[GGA-PBEsol] PdRu₄Si₅ [P4/mmm], (110) surface, d_slab = 6.2 Å: γ_surf = 1.6 J m⁻²
[r²SCAN] Sn₂Zn₂La₃ [Immm], neutral Vac(Zn) center, vs. pure elements, 35 atoms/cell: formation energy = 1.3 eV
[HISS] Sn₃Sc₄Y₂O₂ [I4/mmm], (101) surface, d_slab = 12.8 Å: calculated VBM–CBM gap = 0.0 eV
[GGA-PBEsol] CoPt3Ni2Si6 [P4mm], Li substituting for Ni (site 1 of 2), 1 in 8: substitution energy E_sub = 1.6 eV
[GGA-PBEsol] Al₄InBAs₆ [P3m1], Ge(As) center (site 4 of 6), 1/24 substitution: substitution energy E_sub = 1.3 eV
[HSE] V5GaAl2, (100) film, about 9 Å thick ({110} on the underlying tetragonal axes), with Mg for the outermost Al: electronic DOS in a window of about ±0.2 eV centered on the Fermi energy = 0.547 states/eV per atom
[HSE] InIrY₂ [P4/mmm], neutral Vac(In) center, supercell size: 32 atoms: electronic DOS in a window of about ±0.4 eV centered on the Fermi energy = 0.440 states/eV per atom
[MS-PBEl] Mo₃ZrS₆Te₂ [P3m1], neutral Vac(Mo) center (site 3 of 3), supercell size: 36 atoms: electronic DOS in a window of about ±0.4 eV centered on the Fermi energy = 0.359 states/eV per atom
[r²SCAN] Pd5In [R32]: length of lattice vector a = 4.836 Å, length of lattice vector c = 13.89 Å
[MACE-MPA-0 (machine-learned potential)] Mo₁₂AlTi [P2/m]: B_0 = 269 GPa
[PET-OMat-S (machine-learned potential)] TiMnSb [Pnma] (remark: without LO-TO splitting): highest phonon wavenumber at q = 0 (without LO–TO splitting) = 259 1/cm
[r²SCAN] LaYRuCu [F-43m], (110) surface, 9.8 Å film (remark: doubtful): electronic DOS in a window of about ±0.2 eV centered on the Fermi energy = 0.657 states/eV per atom
[GGA-PBEsol] VZr₂Ge₆ [C222]: ΔE_f = -0.5 eV per atom
[r²SCAN+SOC] AuV₅ [Cmmm], (100) surface, d_slab = 8.7 Å: electronic DOS in a window of about ±0.2 eV centered on the Fermi energy = 1.171 states/eV per atom
[r²SCAN+SOC] Ca₄Sb₂N [I4/mmm], (100) surface, d_slab = 7.1 Å: electronic DOS in a window of about ±0.2 eV centered on the Fermi energy = 0.580 states/eV per atom
[r²SCAN] Rh₂ScSi [I4/mmm], (100) surface, d_slab = 4.1 Å: vacuum work function = 3.7 eV